{"formula": "tetragonal BaTiO3", "sg": "P4mm", "case": "Ru at the Ba position (RuBa)", "xc": "r2SCAN", "remark": "the perfect host is probably unstable at 0 K", "d_min(Ru–O), q = +1 [Å]": 1.91, "off-center distance of the Ru dopant, charge state +1 [Å]": 1.03, "d_min(Ru–O), q = 0 [Å]": 1.98, "off-center distance of the Ru dopant, charge state 0 [Å]": 1.06, "d_min(Ru–O), q = -1 [Å]": 2.04, "off-center distance of the Ru dopant, charge state -1 [Å]": 1.55}
{"formula": "rhombohedral perovskite LaAlO3", "case": "Ru at the Al position (RuAl)", "xc": "r2SCAN", "d_min(Ru–O), q = 0 [Å]": 2.00, "off-center distance of the Ru dopant, charge state 0 [Å]": 0.00, "d_min(Ru–O), q = -1 [Å]": 2.05, "off-center distance of the Ru dopant, charge state -1 [Å]": 0.00}
{"formula": "wurtzite BeO", "case": "Ru at the Be position (RuBe)", "xc": "r2SCAN", "d_min(Ru–O), q = -3 [Å]": 2.03, "off-center distance of the Ru dopant, charge state -3 [Å]": 0.26, "d_min(Ru–O), q = -4 [Å]": 1.98, "off-center distance of the Ru dopant, charge state -4 [Å]": 0.55}
{"formula": "hexagonal La2O3", "sg": "P-3m1", "case": "Ru at the La position (RuLa)", "xc": "HSE06", "d_min(Ru–O), q = +5 [Å]": 1.88, "off-center distance of the Ru dopant, charge state +5 [Å]": 0.55, "d_min(Ru–O), q = +3 [Å]": 1.75, "off-center distance of the Ru dopant, charge state +3 [Å]": 0.47, "d_min(Ru–O), q = +2 [Å]": 1.99, "off-center distance of the Ru dopant, charge state +2 [Å]": 0.26}
{"formula": "B-Nb2O5", "case": "Ru in an interstitial position (Ru_i)", "xc": "r2SCAN", "d_min(Ru–O), q = +6 [Å]": 1.80, "d_min(Ru–O), q = +5 [Å]": 1.89, "d_min(Ru–O), q = +4 [Å]": 1.92, "d_min(Ru–O), q = +3 [Å]": 1.96, "d_min(Ru–O), q = +2 [Å]": 2.02}
{"formula": "YAG (Y3Al5O12)", "sg": "Ia-3d", "case": "Ru on Y's site", "xc": "r2SCAN", "remark": "this charge state isn't settled", "d_min(Ru–O), q = +3 [Å]": 2.04, "off-center distance of the Ru dopant, charge state +3 [Å]": 0.26}
{"formula": "polar orthorhombic ZrO2", "case": "Ru at the Zr position (RuZr)", "xc": "r2SCAN", "d_min(Ru–O), q = +4 [Å]": 1.74, "off-center distance of the Ru dopant, charge state +4 [Å]": 0.32, "d_min(Ru–O), q = +3 [Å]": 1.74, "off-center distance of the Ru dopant, charge state +3 [Å]": 0.27, "d_min(Ru–O), q = -1 [Å]": 2.02, "off-center distance of the Ru dopant, charge state -1 [Å]": 0.28}
{"formula": "rutile (TiO2)", "case": "Ru at the Ti position (RuTi)", "xc": "HSE06", "d_min(Ru–O), q = -2 [Å]": 2.05, "off-center distance of the Ru dopant, charge state -2 [Å]": 0.00}
{"formula": "Pb2ZrTiO6", "sg": "R3m", "case": "Ru in an interstitial position (Ru_i)", "xc": "HSE06", "remark": "this charge state isn't settled", "d_min(Ru–O), q = +6 [Å]": 1.87, "d_min(Ru–O), q = +5 [Å]": 1.90, "d_min(Ru–O), q = +4 [Å]": 1.90, "d_min(Ru–O), q = +3 [Å]": 2.03, "d_min(Ru–O), q = +2 [Å]": 2.10, "d_min(Ru–O), q = +1 [Å]": 2.12}
{"formula": "tetragonal PbTiO3", "sg": "P4mm", "case": "Ru at the Ti position (RuTi)", "xc": "DD-RSH-CAM", "d_min(Ru–O), q = +1 [Å]": 1.75, "off-center distance of the Ru dopant, charge state +1 [Å]": 0.30, "d_min(Ru–O), q = 0 [Å]": 1.76, "off-center distance of the Ru dopant, charge state 0 [Å]": 0.27, "d_min(Ru–O), q = -1 [Å]": 1.93, "off-center distance of the Ru dopant, charge state -1 [Å]": 0.30}
{"formula": "monoclinic HfO2", "case": "Ru at the Hf position (RuHf)", "xc": "r2SCAN", "d_min(Ru–O), q = +3 [Å]": 1.85, "off-center distance of the Ru dopant, charge state +3 [Å]": 0.05, "d_min(Ru–O), q = -1 [Å]": 2.01, "off-center distance of the Ru dopant, charge state -1 [Å]": 0.21, "d_min(Ru–O), q = -2 [Å]": 2.04, "off-center distance of the Ru dopant, charge state -2 [Å]": 0.31}
{"formula": "trigonal LiNbO3", "case": "Ru at the Li position (RuLi)", "xc": "r2SCAN", "d_min(Ru–O), q = +7 [Å]": 1.79, "off-center distance of the Ru dopant, charge state +7 [Å]": 0.14, "d_min(Ru–O), q = +6 [Å]": 1.77, "off-center distance of the Ru dopant, charge state +6 [Å]": 0.14, "d_min(Ru–O), q = +5 [Å]": 1.84, "off-center distance of the Ru dopant, charge state +5 [Å]": 0.14}